Crystal	Symmetry	Functional	Result
rhombohedral Li2PbMgCl6	#146	r²SCAN shifted to the HSE06 gap + spin-orbit coupling	no(589 nm) 1.92; refractive index n in the crystallographic c direction at λ = 589 nm 1.90
orthorhombic Sr2ScBi2	#72	r²SCAN+rVV10	effective mass of electrons along the crystallographic c axis 0.18 m_e; b-axis electron effective mass 0.53 m_e; electron effective mass along the a axis 1.1 m_e
Rb2Li2ThTe4	C2/m	r²SCAN+rVV10	magnitude of the Li quadrupole coupling constant 0.028 MHz; highest NQR transition frequency for Li 0.015 MHz; zz component of the Th electric-field-gradient tensor in its principal axis system 8.96 ×10²¹ V/m²; quadrupole asymmetry parameter for thorium 0.71; magnitude of the Th quadrupole coupling constant 674 MHz; highest NQR transition frequency for Th 187 MHz
orthorhombic K8Bi2Te	#71	r²SCAN+rVV10	electron effective mass for density of states calculations 0.16 m_e; conduction-band effective DOS at 300 K 1.6e+18 per cm³; energy offset of the second conduction band from the first 1.18 eV; hole effective mass 2.3 m_e; DOS effective mass m*_DOS (holes) 3.9 m_e; valence-band effective DOS at 300 K 1.9e+20 per cm³
Cs2WOCl5	I4mm	r²SCAN+U+rVV10	W-site μ_spin magnitude (incl. SOC) 0.32 μ_B
orthorhombic MoTe2	#64	r²SCAN+rVV10	DOS effective mass m*_DOS (holes) 1.6 m_e; valence-band effective DOS at 300 K 5.2e+19 per cm³; E(VB) − E(VB−1) 0.00 eV
triclinic C8H14NO7V	#2	r²SCAN+rVV10	E(VB) − E(VB−1) 0.23 eV
triclinic Li4FeNbTe2O12	#1	r²SCAN+U	Te 5p orbital occupancy per atom 1.2; mean energy of the filled tellurium 5p states measured from the valence band edge -5.60 eV; O 2p orbital occupancy per atom 5.1; mean energy of the filled oxygen 2p states measured from the valence band edge -2.41 eV
tetragonal La2PdPt3Sn4	#115	DFT (r2SCAN)	absorption cross section per unit volume of a small sphere in water from 400 to 700 nm 22 μm²/μm³; absorption cross section per unit volume of a small sphere in water from 700 to 1350 nm 7.2 μm²/μm³
tetragonal Ta5Mo4Fe	#123	DFT (r2SCAN)	d ln μ/d ln V of the magnetic moment μ 3.18; bulk modulus 232 GPa
tetragonal Sc5Ge2Sb	#140	DFT (r2SCAN)	total magnetic moment per atom 0.3 μB per atom
hexagonal YPd6Sb4	#187	DFT (r2SCAN)	elastic tensor component C11 156 GPa; elastic tensor component C12 113 GPa; elastic tensor component C13 98.1 GPa; elastic tensor component C33 170 GPa; elastic tensor component C44 24.7 GPa